Computed values

| Compound | Symmetry | System | Functional | Remark | Result |
|---|---|---|---|---|---|
| adsorbate-free Ir (111) facet | - | N atom (bonded to 2 C, and to Ir of the surface) of intact adsorbed pyridine, adsorbate coverage of 0.98 per nm² | RPBE ΔSCF on r²SCAN+rVV10 geometries | not checked against measurements | core-level N 1s binding-energy shift (relative to N bonded to 2 C in gaseous pyridine, after adding the adsorbate-free surface's work function) -1.36 eV |
| bixbyite In2O3 | Ia-3 | complex formed by a substitutional nitrogen impurity at the oxygen site and a substitutional silicon impurity at the indium site, charge 0, on the In site with 6 O at 2.13 to 2.23 Å, atom: N with 1 Si at 1.72 Å and 3 In at 2.20 to 2.22 Å, part of the defect | PBEsol ΔSCF on r²SCAN geometries | such values missed their lab check | core-level N 1s binding-energy shift (relative to N on O's site at charge -1) 0.64 eV |
| amorphous SiO2 after drying, with 1.4 free OH/nm² and exposed, strained Si centers | - | N atom (bonded to 3 H, and to Si of the surface) of intact adsorbed NH3, adsorbate coverage of 0.69 per nm² | HSE06 ΔSCF on r²SCAN+rVV10 geometries | not checked against measurements; one small patch, and a learned potential made the glass; the surface is metastable, as it has a lower form | core-level N 1s binding-energy shift (relative to N bonded to 3 H in gaseous NH3) 2.94 eV |
| Al0.25Ga0.75N/Si3N4 heterostructure formed on the polar surfaces of Al0.25Ga0.75N | - | N atom (bonded to 3 Si at 1.73 to 1.80 Å; 1.8 Å from the defect's centre; 1.7 Å into the amorphous Si3N4 from the interface at the N face (000-1) of Al0.25Ga0.75N) at a Si dangling bond (backed by three N) (charge +1; 0.6 Å into the amorphous Si3N4 from the interface at the N face (000-1) of Al0.25Ga0.75N) in a stack | HSE06 ΔSCF | atoms' shifts narrowly missed their lab check; one small model of the interface | core-level N 1s binding-energy shift (relative to the same atom without the defect) 0.62 eV |
| Mo(110), with half a layer of O in threefold hollows (2×1) | - | N atom (bonded to 3 C, and to Mo of the surface) of intact adsorbed NMe3, coverage 0.89 per nm² | PBEsol ΔSCF on r²SCAN+rVV10 geometries | not checked against measurements | core-level N 1s binding-energy shift (relative to N bonded to 3 C in gaseous NMe3, after adding the adsorbate-free surface's work function) 0.02 eV |
| β-Si3N4(0001) surface with 6.0 NH2 and 6.0 NH groups per nm² | - | N atom (bonded to 2 C and Al; accepting an H bond from N; one of 3 alike) of intact adsorbed Al(NMe2)3, adsorbate coverage of 0.67 per nm² | PBEsol ΔSCF on r²SCAN+rVV10 geometries | not checked against measurements | core-level N 1s binding-energy shift (relative to N bonded to 2 C and Al in gaseous Al(NMe2)3) -2.21 eV |
| clean MgO(100) surface | - | N atom (bonded to 3 Si, and to Mg of the surface) of intact adsorbed trisilylamine, adsorbate coverage of 0.71 per nm² | r²SCAN ΔSCF on r²SCAN+rVV10 geometries | not checked against measurements; at best metastable, as a reacted form is lower | core-level N 1s binding-energy shift (relative to N bonded to 3 Si in gaseous SiH3(NSi2H6)) -1.54 eV; initial-state part of the N 1s shift (relative to N bonded to 3 Si in gaseous SiH3(NSi2H6)) -0.31 eV; final-state (screening) part of the N 1s shift (relative to N bonded to 3 Si in gaseous SiH3(NSi2H6)) -1.23 eV |
| fully strained Al0.25Ga0.75N on (0001) GaN | - | N atom (bonded to 1 Al at 1.89 Å and 3 Ga at 1.95 Å; 5.1 Å from the defect's centre; 4.2 Å into the Al0.25Ga0.75N from the interface at the N face (000-1) of GaN) at an N vacancy (charge 0; spin moment 1 μB; 0.9 Å into the GaN from the interface at the N face (000-1) of GaN) in a stack | r²SCAN ΔSCF on HSE06 geometries | atoms' shifts narrowly missed their lab check; one small model of the interface; the alloy is an ordered stand-in; the mean of any spin-split line; includes this model's interface dipole | core-level N 1s binding-energy shift (relative to the mean line inside the GaN without the defect) -0.08 eV |
| SiO2 film on Si3N4 | - | N atom (bonded to 3 Si at 1.71 to 1.74 Å; 4.6 Å from the defect's centre; 1.8 Å into the amorphous Si3N4 from the interface) at an O vacancy (charge 0; 1.4 Å into the amorphous SiO2 from the interface) in a stack | PBEsol ΔSCF on HSE06 geometries | atoms' shifts narrowly missed their lab check; one small model of the interface; atoms move off their sites | core-level N 1s binding-energy shift (relative to the mean line inside the amorphous Si3N4 without the defect) -0.12 eV; initial-state part of the N 1s shift (relative to the mean line inside the amorphous Si3N4 without the defect) -0.38 eV; final-state (screening) part of the N 1s shift (relative to the mean line inside the amorphous Si3N4 without the defect) 0.26 eV |
| Si(111) slab with every first-layer Si singly terminated by H | - | N atom (in N2, which has no bond to the surface; bonded to N; one of 2 alike) of reacted N2O (split into N2 (with no bond to the surface) and O (on Si)), adsorbate coverage of 0.87 per nm² | HSE06 ΔSCF on r²SCAN+rVV10 geometries | not checked against measurements; other products may be lower; less sure, as electrons probably drifted into a level that the hole pulls down; a charge-transfer final state, so the main line may lie higher | core-level N 1s binding-energy shift (relative to N bonded to N in gaseous N2O) -2.05 eV |
| bare amorphous InGaZnO4 | - | N atom (in C8H24N4Ta; bonded to 2 C and Ta; N-C 1.45 Å, N-Ta 2.05 Å) of the adsorbed product of the step Ta(NMe2)5 → Ta(NMe2)4* + NMe2*, coverage 0.86 per nm² | HSE06 ΔSCF on r²SCAN+rVV10 geometries | not checked against measurements; one small patch, and a learned potential made the glass; the product may have lower forms | core-level N 1s binding-energy shift (relative to N bonded to 2 C and Ta in gaseous Ta(NMe2)5, the mean over its unlike such atoms) 0.77 eV |
| 0.25 ML O(hcp)/Ru(0001)-(2×2) | - | N atom (bonded to 3 F, and to Ru of the surface) of intact adsorbed NF3, adsorbate coverage of 0.99 per nm² | r²SCAN ΔSCF on r²SCAN+rVV10 geometries | not checked against measurements; at best metastable, as a reacted form is lower | core-level N 1s binding-energy shift (relative to N bonded to 3 F in gaseous NF3, after adding the adsorbate-free surface's work function) -3.80 eV; initial-state part of the N 1s shift (relative to N bonded to 3 F in gaseous NF3, after adding the adsorbate-free surface's work function) 1.51 eV; final-state (screening) part of the N 1s shift (relative to N bonded to 3 F in gaseous NF3, after adding the adsorbate-free surface's work function) -5.31 eV |
| clean monoclinic ZrO2(-111) slab | - | N atom (in C2H6N; bonded to 2 C, and to Zr of the surface) of the adsorbed product of the step Hf(NMe2)4 → Hf(NMe2)3* + NMe2*, adsorbate coverage of 0.75 per nm² | r²SCAN ΔSCF on r²SCAN+rVV10 geometries | not checked against measurements; the product may have lower forms | core-level N 1s binding-energy shift (relative to N bonded to 2 C and Hf in gaseous Hf(NMe2)4) -1.01 eV; initial-state part of the N 1s shift (relative to N bonded to 2 C and Hf in gaseous Hf(NMe2)4) 0.25 eV; final-state (screening) part of the N 1s shift (relative to N bonded to 2 C and Hf in gaseous Hf(NMe2)4) -1.26 eV |
| bixbyite Sc2O3 | - | complex formed by a substitutional nitrogen impurity at the oxygen site and an oxygen vacancy, charge -1, atom: N with 4 Sc at 2.05 to 2.10 Å, part of the defect | r²SCAN ΔSCF | such values missed their lab check | core-level N 1s binding-energy shift (relative to N on O's site at charge -1) 0.01 eV; initial-state part of the N 1s shift (relative to N on O's site at charge -1) 0.07 eV; final-state (screening) part of the N 1s shift (relative to N on O's site at charge -1) -0.06 eV |
| ordered Hf0.5Zr0.5O2 | Pc | complex formed by a substitutional carbon impurity at the oxygen site and a substitutional nitrogen impurity at the oxygen site, polar orthorhombic phase, Hf and Zr in alternate (001) planes, charge -1, on the O site with 2 Hf at 2.12 to 2.24 Å and 2 Zr at 2.15 to 2.26 Å and the O site with 2 Zr at 2.04 to 2.16 Å and 1 Hf at 2.13 Å, atom: N with 1 C at 1.52 Å, 2 Hf at 2.07 to 2.88 Å and 2 Zr at 2.18 Å, part of the defect | PBEsol ΔSCF on r²SCAN geometries | such values missed their lab check | core-level N 1s binding-energy shift (relative to N on O's site at charge -1) 1.26 eV |
| clean RuAl(110) surface | - | N atom (bonded to 2 C, and to Al and Ru of the surface) of intact adsorbed pyridine, adsorbate coverage of 1.00 per nm² | PBEsol ΔSCF on r²SCAN+rVV10 geometries | not checked against measurements | core-level N 1s binding-energy shift (relative to N bonded to 2 C in gaseous pyridine, after adding the adsorbate-free surface's work function) -1.31 eV |